Computed values

We ran rVV10 on Ni$_{2}$CuTeS$_{5}$ (space group Cm) and found that its heat of formation is -0.23 eV/atom. When the Cu$_{8}$Se(1 0 0) surface (space group I4/mmm) (thickness t = 15.6 Å) is calculated with HSE06 (remark: doubtful: it includes the strain energy of another functional's geometry), the γ$_{surf}$ is 1.01 J/m2. We ran PBEsol on a (010) film of YPtAg (about 14 Å thick (on the ordered crystal's own axes)) and found that its work function Φ is 2.67 eV. When a neutral native P interstitial in Ga$_{4}$Al$_{3}$P$_{3}$As$_{4}$ (space group R3m) (42 atoms per supercell, pure elements as reference) is calculated with LDA (remark: doubtful: it includes the strain energy of another functional's geometry), the energy of formation is 2.55 eV. When Ba2CdZnO2S2 (space group P3m1) is calculated with HISS, the calculated minimum direct energy gap is 3.707 eV. When a neutral Au-on-Zn antisite defect in SrAuZn$_{2}$Ga (space group I4mm) (25 atoms per supercell, pure elements as reference) is calculated with SevenNet-l3i5 (machine-learned potential), the energy of formation is -0.34 eV. We ran r2SCAN on a neutral As-on-Al antisite defect (site 1 of 3) in Ga$_{3}$Al$_{3}$P$_{4}$As$_{2}$ (space group P3m1) (calculated in a cell of 48 atoms) and found that its average nearest-neighbor outward relaxation at the defect site is 0.143 angstrom and its largest displacement of a host atom is 0.241 angstrom. When a neutral Sb-on-Ni antisite defect in half-Heusler NiMnSb (space group F$\bar{4}$3m) (calculated in a cell of 24 atoms) is calculated with PBEsol, the electronic DOS in a window of about ±0.4 eV centered on the Fermi energy is 0.496 states/eV per atom, the DOS spin polarization near E$_{F}$ is -16.48 % and the largest single-site spin moment (m$_{max}$) is 3.532 μ_B. When Ga substituting for Zn in Mg3ZnO4 (space group Imm2) (1 in 4) is calculated with HSE06, the calculated max. energy gap near E$_{F}$ is 3.525 eV and the calculated highest occupied to lowest unoccupied eigenvalue gap is 0.000 eV. When the MAX-phase Ti$_{2}$AlN(10$\bar{1}$0) surface (thickness t = 5.1 Å) is calculated with LDA (remark: doubtful: it includes the strain energy of another functional's geometry), the γ$_{surf}$ is 2.77 J/m2. We ran PBEsol on In$_{5}$Sn (space group R32) and found that its B$_{0}$ is 45 GPa. When CaRhZn (space group Pnma) is calculated with r2SCAN, the unit-cell edge length a is 7.127 angstrom, the unit-cell parameter b is 4.382 angstrom, the lattice parameter c is 7.318 angstrom, the density is 6.056 g cm⁻³, the mean nearest-neighbour distance is 2.694 angstrom and the minimum distance between any two atoms is 2.545 angstrom.